{"formula": "MgZrPtPd", "sg": "F-43m", "case": "(110) surface, 13.7 Å film", "xc": "r2SCAN+D3(BJ)+SOC", "theoretical band-gap energy [eV]": 0.00}
{"formula": "orthorhombic V2Co3Pt", "sg": "Cmmm", "xc": "optPBE-vdW", "theoretical band-gap energy [eV]": 0.00}
{"formula": "ordered Hf0.8Ti0.2C", "case": "(100)-oriented film, film thickness ~7 Å, {310}-oriented with respect to the parent cubic axes, Si in place of the outermost C", "xc": "HSEsol+SOC", "theoretical band-gap energy [eV]": 0.00}
{"formula": "orthorhombic Ag2NiGaF8", "sg": "Cmmm", "xc": "DFT-HSE06", "remark": "doubtful", "theoretical band-gap energy [eV]": 0.38}